bare W(110), tetrakis(ethylmethylamido)hafnium adsorbed on a full inhibitor layer of acetylacetone (enol) (bound by Hacac → C5H7O2* + ½ H2; 2.7 per nm²), 1.48 nm² cell | transition-state theory on optB88-vdW//r2SCAN+rVV10 (remark: not checked against measurements; with estimated vibrations) | Arrhenius activation energy of molecular desorption at 250 °C: 0.98 eV | log10 of the rate constant for non-dissociative desorption in s⁻¹ at 150 °C: 8.8 | log10 of the rate constant for non-dissociative desorption in s⁻¹ at 250 °C: 11.0 | log10 of the rate constant for non-dissociative desorption in s⁻¹ at 350 °C: 12.5
clean amorphous HfO₂, MoCl5 adsorbed, 1.19 nm² supercell | transition-state theory on HSE06-D3(BJ)//r2SCAN+rVV10 (remark: not checked against measurements; one patch of a glass that a learned potential made) | Arrhenius activation energy of molecular desorption at 250 °C: 3.45 eV | log10 of the rate constant for non-dissociative desorption in s⁻¹ at 150 °C: -22.6 | log10 of the rate constant for non-dissociative desorption in s⁻¹ at 250 °C: -14.7 | log10 of the rate constant for non-dissociative desorption in s⁻¹ at 350 °C: -9.4 | log10 of the rate constant for non-dissociative desorption in s⁻¹ at 450 °C: -5.5
OH-terminated amorphous Al₂O₃ (7.2 OH nm⁻²), Mo(C6H6)2 adsorbed on a full inhibitor layer of (dimethylamino)trimethylsilane (bound by SiMe3(NMe2) + H* → SiC3H9* + C2H7N; 2.7 per nm²), 1.11 nm² supercell | transition-state theory on rev-vdW-DF2//r2SCAN+rVV10 (remark: not checked against measurements; a structure isn't fully relaxed; one patch of a glass that a learned potential made; the slab has a lower form; with estimated vibrations) | Arrhenius activation energy of molecular desorption at 250 °C: 0.43 eV | log10 of the rate constant for non-dissociative desorption in s⁻¹ at 150 °C: 11.3 | log10 of the rate constant for non-dissociative desorption in s⁻¹ at 250 °C: 12.3 | log10 of the rate constant for non-dissociative desorption in s⁻¹ at 350 °C: 12.9
a-Si₃N₄ with 4.3 NH₂/nm² and 4.3 NH/nm², tetrakis(dimethylamido)hafnium adsorbed on a full inhibitor layer of dichlorodimethylsilane (bound by SiMe2Cl2 + H* → SiC2H6Cl* + HCl; 2.6 per nm²), less one molecule per cell,, 1.16 nm² supercell | transition-state theory on HSE06-D3(BJ)//r2SCAN+rVV10 (remark: not checked against measurements; one patch of a glass that a learned potential made; the slab has a lower form; with estimated vibrations) | Arrhenius activation energy of molecular desorption at 250 °C: 0.86 eV | log10 of the rate constant for non-dissociative desorption in s⁻¹ at 150 °C: 8.8 | log10 of the rate constant for non-dissociative desorption in s⁻¹ at 250 °C: 10.8 | log10 of the rate constant for non-dissociative desorption in s⁻¹ at 350 °C: 12.1